HfO2/SiO2 (IL)/Si(110), O atom (bonded to 4 Hf at 2.15 to 2.27 Å; 2.5 Å from the defect's centre; 1.3 Å into the amorphous HfO2 from the SiO2/HfO2 interface nearest the channel's upper face) at an O vacancy (charge 0; 1.0 Å into the amorphous SiO2 from the SiO2/HfO2 interface nearest the channel's upper face) in a stack | hybrid DFT (HSE06) (remark: one small model of the interface) | ground-state intrinsic atomic orbital (IAO) charge on the oxygen atom -0.81 e
Al2O3 on GaN(0001), O atom (bonded to 2 Al at 1.85 to 1.90 Å and 1 Ga at 1.92 Å; 4.5 Å from the defect's centre; 0.8 Å into the amorphous Al2O3 from the interface at the Ga face (0001) of GaN) at an N vacancy (charge +1; 1.5 Å into the GaN from the interface at the Ga face (0001) of GaN) in a stack | hybrid DFT (HSE06) (remark: one small model of the interface; the glass has partly ordered; includes a wider rearrangement of the stack; atoms move off their sites) | ground-state intrinsic atomic orbital (IAO) charge on the oxygen atom -0.84 e
o-Hf0.5Zr0.5O2(100)/a-SiO2 heterostructure, O atom (bonded to 1 Zr at 1.93 Å and 1 Hf at 1.94 Å with an angle of 126°; 2.5 Å from the defect's centre; 0.5 Å into the orthorhombic Hf0.5Zr0.5O2 from the interface) at an O vacancy (charge 0; 3.0 Å into the orthorhombic Hf0.5Zr0.5O2 from the interface) in a stack | hybrid DFT (HSE06) (remark: one small model of the interface; the alloy is an ordered stand-in) | ground-state intrinsic atomic orbital (IAO) charge on the oxygen atom -0.69 e
amorphous SiO2 on the (001) surface of β-Ga2O3, O atom (bonded to 1 Si at 1.64 Å and 2 Ga at 1.94 to 1.96 Å; 0.6 Å into the β-Ga2O3 from the interface) in a stack | hybrid DFT (HSE06) (remark: one small model of the interface) | ground-state intrinsic atomic orbital (IAO) charge on the oxygen atom -0.82 e
amorphous ZrO2 on amorphous Al2O3, O atom (bonded to 2 Al at 1.80 to 1.83 Å and 1 Zr at 2.17 Å; 4.7 Å from the defect's centre; 0.1 Å into the amorphous ZrO2 from the interface) at an O vacancy (charge +2; 0.9 Å into the amorphous Al2O3 from the interface) in a stack | hybrid DFT (HSE06) (remark: one small model of the interface; includes a wider rearrangement of the stack; atoms move off their sites) | ground-state intrinsic atomic orbital (IAO) charge on the oxygen atom -0.89 e
Al2O3/GaSb(001) stack (Ga-terminated substrate), O atom (bonded to 3 Al at 1.71 to 1.89 Å; 1.8 Å into the amorphous Al2O3 from the interface) in a stack | hybrid DFT (HSE06) (remark: one small model of the interface) | ground-state intrinsic atomic orbital (IAO) charge on the oxygen atom -0.89 e
amorphous Al2O3 film on amorphous InGa3Zn2O8, O atom (bonded to 1 H at 1.00 Å and 2 Al at 1.78 to 1.86 Å; bonded to the added H; 1.9 Å into the amorphous Al2O3 from the interface) at an O vacancy with added 2 H (charge +4; 0.4 Å into the amorphous Al2O3 from the interface) in a stack | hybrid DFT (HSE06) (remark: one small model of the interface; includes a wider rearrangement of the stack; an unsure alignment; the passivant doesn't stay bonded at the defect) | ground-state intrinsic atomic orbital (IAO) charge on the oxygen atom -0.79 e